Simulation summary

* CeRb₅O₄ (Cmmm, no. 65): r²SCAN+rVV10 electron count per formula unit in the interstitial region 0.29
* NpRb₂I₄Cl₂ (C2/m, no. 12): r²SCAN+U largest sphere-integrated spin magnetic moment 2.94 μ_B
* Al₃Ga₂Ag₂ (P1̄, no. 2): r2SCAN real part ε_1 of the complex permittivity for 633 nm light -28, dielectric loss factor ε″ at 633 nm wavelength 25
* AgCaGe₂O₆ (C2/c, no. 15): r2SCAN E_f -1.79 eV atom⁻¹
* Cu₂Co₇La₃ (R3̄m, no. 166): r2SCAN computed VBM–CBM gap 0.00 eV
* Pt₃BaGe₂ (C2/m, no. 12): r2SCAN perceptual lightness L* 77, CIELAB a* 2, CIELAB yellow-blue coordinate b* 7, C* (CIELAB color) 7
* Pt5Ag2ZnB2 (P4/mbm): r2SCAN Pt 5d electron count per atom (filled states) 9.0, Pt 5d-band center vs. E_F (occupied states) -3.74 eV, Ag 4d electron count per atom (filled states) 9.8, Ag 4d-band center vs. E_F (occupied states) -4.46 eV, Zn 3d electron count per atom (filled states) 10, Zn 3d-band center vs. E_F (occupied states) -7.43 eV
* Fe₅Mn₂Cr (I4/mmm, no. 139): r2SCAN Cr 3d electron count per atom (filled states) 5.0, Cr 3d-band center vs. E_F (occupied states) -3.22 eV, Mn 3d electron count per atom (filled states) 5.8, Mn 3d-band center vs. E_F (occupied states) -1.86 eV, Fe 3d electron count per atom (filled states) 6.7, Fe 3d-band center vs. E_F (occupied states) -2.55 eV
* Pu₃NpRb₄O₈ (R3̄m, no. 166): r2SCAN E above hull 42 meV per atom, cohesive energy E_c 5.16 eV atom⁻¹, calculated density 8.06 g/cm3, heat of formation with spin-orbit effects included -2.646 eV atom⁻¹
* Sr3Ag4Si4 (Immm): r2SCAN width of the energy range where the principal components of Re ε differ in sign 0.00 eV, mean imaginary part of the interband dielectric function from 800 to 2500 nm 22
* HfTiN (P3m1): r2SCAN 11 component of the elastic stiffness tensor in Voigt notation 358 GPa, 12 component of the elastic stiffness tensor in Voigt notation 52.1 GPa, 13 component of the elastic stiffness tensor in Voigt notation 95.2 GPa, 33 component of the elastic stiffness tensor in Voigt notation 371 GPa, 44 component of the elastic stiffness tensor in Voigt notation 49.6 GPa, 14 component of the elastic stiffness tensor in Voigt notation 44.3 GPa
* Cu₄La₅P₄O₄Cl₂ (I4/mmm, no. 139): r2SCAN nearest-neighbour P–P distance 2.25 Å, distance between the nearest copper and phosphorus atoms 2.34 Å, distance between the nearest lanthanum and oxygen atoms 2.37 Å, distance between the nearest lanthanum and phosphorus atoms 3.09 Å, distance between the nearest lanthanum and chlorine atoms 3.18 Å